| Compound | Symmetry | System | Method | Remark | Result |
|---|---|---|---|---|---|
| amorphous SiBCN with 8 at.% H (Si28B24N54C8H10 model) | - | one HF molecule | transition-state theory on rev-vdW-DF2 on r2SCAN+rVV10 geometries | not checked against measurements; the glass is a bond-switching model; for the intact gas, which may also react with the glass; may be too low, as a cell with no path isn't counted; uncertain by an order of magnitude or more; a real film may be far more permeable; in some cells the gas reacts beyond the saddle | log₁₀[P/(mol m⁻¹ s⁻¹ Pa⁻¹)] for the dilute gas at 200 °C, 3-cell median -14.3; log₁₀[P/(mol m⁻¹ s⁻¹ Pa⁻¹)] for the dilute gas at 400 °C, 3-cell median -14.4 |
| GaMe3 adsorbed on amorphous HfO2 with 6.7 OH per nm² | - | adsorbed as the whole molecule, 0.84 per square nanometre | r2SCAN+rVV10 | one small patch, and a learned potential made the glass | shortest adsorbate–surface Ga–O distance 2.05 Å; largest Ga-C bond length change upon adsorption 0.046 Å |
| ordered Si0.5Ge0.5 | F-43m | recoiling Si atom, primary knock-on atom with 4 bonds to Ge, initial velocity along [1 1 0.17], 28° from head-on with a bonded neighbor, aimed 0.5 Å wide of the Si atom 3.9 Å ahead, 144-atom system at 0 K | r2SCAN molecular dynamics | - | maximum excursion d_max of the primary knock-on atom (PKA) following a recoil of 20.6 eV 5.28 Å; maximum excursion d_max of the primary knock-on atom (PKA) following a recoil of 22.6 eV 5.42 Å; maximum excursion d_max of the primary knock-on atom (PKA) following a recoil of 24.8 eV 5.81 Å; maximum excursion d_max of the primary knock-on atom (PKA) following a recoil of 29.7 eV 5.84 Å; maximum excursion d_max of the primary knock-on atom (PKA) following a recoil of 35.7 eV 5.94 Å; maximum excursion d_max of the primary knock-on atom (PKA) following a recoil of 39.1 eV 7.72 Å |
| a-InGaZnO4 (low density, 5.53 g/cc) | - | Ga atom (bonded to 4 O; 3.64 Å from the defect) at interstitial H (charge -1; as H on metal; nearest metals Zn at 1.6 Å, Zn at 1.7 Å, In at 2.3 Å, Ga at 3.3 Å and Zn at 3.5 Å) | r2SCAN | not checked against measurements; a learned potential made the glass; usually not the lowest form at this charge; without the cell's charged background, about 0.2 eV higher per unit of positive charge; with the core hole its sign may differ | initial-state chemical shift of the Ga 1s binding energy from its mean in the defect-free film -0.06 eV; initial-state Ga 1s core-level shift (CLS) from the same atom's binding energy in the pristine structure -0.17 eV |